YPt9Sn2 [No. 123] was studied in DFT-r2SCAN, where its Pt–Sn nearest-neighbor distance equals 2.82 Å, its Pt–Pt nearest-neighbor distance equals 2.83 Å and its Y–Pt nearest-neighbor distance equals 2.87 Å.
Ca4AuN2 [No. 63] was studied in DFT-r2SCAN, where its Ca–N nearest-neighbor distance equals 2.40 Å and its Ca–Au nearest-neighbor distance equals 2.99 Å.
Within DFT-r2SCAN, Ti2Cr [No. 63] is found to have a Ti–Cr nearest-neighbor distance of 2.76 Å and a Ti–Ti nearest-neighbor distance of 2.76 Å.
Within r²SCAN+U, CaSnVF6 [No. 163] is found to have a V–F nearest-neighbor distance of 2.09 Å, a Ca–F nearest-neighbor distance of 2.26 Å and a Sn–F nearest-neighbor distance of 2.42 Å.
RbPmTe4 [No. 125] was studied in r²SCAN+rVV10, where its Te–Te nearest-neighbor distance equals 2.80 Å, its Pm–Te nearest-neighbor distance equals 3.26 Å and its Rb–Te nearest-neighbor distance equals 3.74 Å.
TiO [No. 25] was studied in r²SCAN+U, where its Ti–O nearest-neighbor distance equals 1.95 Å.
Within DFT-r2SCAN, Ta3C2 [No. 164] is found to have a Ta–C nearest-neighbor distance of 2.16 Å.
Na2YPuO4 [P2/m] was studied in DFT-r2SCAN, where its Y–O nearest-neighbor distance equals 2.30 Å, its Pu–O nearest-neighbor distance equals 2.36 Å and its Na–O nearest-neighbor distance equals 2.51 Å.
KNaV2O6 [C2/c] was studied in DFT-r2SCAN, where its V–O nearest-neighbor distance equals 1.64 Å, its Na–O nearest-neighbor distance equals 2.37 Å and its K–O nearest-neighbor distance equals 2.69 Å.
Within r²SCAN+rVV10, NaAg4Br6 [No. 38] is found to have an Ag–Br nearest-neighbor distance of 2.69 Å and a Na–Br nearest-neighbor distance of 2.79 Å.
Within r²SCAN+U, Cs2CuF4 [Cmce] is found to have a Cu–F nearest-neighbor distance of 1.91 Å and a Cs–F nearest-neighbor distance of 3.01 Å.
Within r²SCAN+rVV10, NaTlSe [No. 62] is found to have a Na–Se nearest-neighbor distance of 2.83 Å and a Tl–Se nearest-neighbor distance of 3.00 Å.
K3Au3Cl8 [No. 15] was studied in r²SCAN+rVV10, where its Au–Cl nearest-neighbor distance equals 2.30 Å and its K–Cl nearest-neighbor distance equals 3.13 Å.
Within DFT-r2SCAN, SrCo5P3 [No. 63] is found to have a Co–P nearest-neighbor distance of 2.15 Å and a Sr–P nearest-neighbor distance of 3.06 Å.
Heusler Co2FeSn [No. 225] was studied in DFT-r2SCAN, where its Co–Fe nearest-neighbor distance equals 2.58 Å and its Co–Sn nearest-neighbor distance equals 2.58 Å.
RbBiCrI6 [No. 5] was studied in r²SCAN+U+rVV10, where its Cr–I nearest-neighbor distance equals 2.77 Å, its Bi–I nearest-neighbor distance equals 3.01 Å and its Rb–I nearest-neighbor distance equals 3.56 Å.
Cs5AgAs2 [No. 166] was studied in r²SCAN+rVV10, where its Ag–As nearest-neighbor distance equals 2.52 Å, its Cs–As nearest-neighbor distance equals 3.65 Å, its Cs–Ag nearest-neighbor distance equals 3.67 Å and its Cs–Cs nearest-neighbor distance equals 3.85 Å.
Within r²SCAN+U+rVV10, CsCuMnBr6 [No. 1] is found to have a Cu–Br nearest-neighbor distance of 2.41 Å, a Mn–Br nearest-neighbor distance of 2.43 Å and a Cs–Br nearest-neighbor distance of 3.56 Å.
Within r²SCAN+rVV10, CaLa2Bi3 [No. 71] is found to have a Ca–Bi nearest-neighbor distance of 3.29 Å and a La–Bi nearest-neighbor distance of 3.29 Å.
Sc4AsPSe2 [No. 10] was studied in DFT-r2SCAN, where its Sc–P nearest-neighbor distance equals 2.62 Å, its Sc–As nearest-neighbor distance equals 2.67 Å and its Sc–Se nearest-neighbor distance equals 2.77 Å.
Within DFT-r2SCAN, Co2CuAl3 [No. 123] is found to have a Co–Al nearest-neighbor distance of 2.44 Å and a Cu–Al nearest-neighbor distance of 2.56 Å.
Within DFT-r2SCAN, Sr3AuGa [No. 12] is found to have a Ga–Ga nearest-neighbor distance of 2.54 Å, a Sr–Au nearest-neighbor distance of 3.20 Å and a Sr–Ga nearest-neighbor distance of 3.25 Å.
Ti2CrPt [No. 123] was studied in DFT-r2SCAN, where its Ti–Cr nearest-neighbor distance equals 2.62 Å and its Ti–Pt nearest-neighbor distance equals 2.73 Å.
Sc5Mg4Ni [No. 123] was studied in DFT-r2SCAN, where its Sc–Ni nearest-neighbor distance equals 2.73 Å and its Sc–Mg nearest-neighbor distance equals 3.18 Å.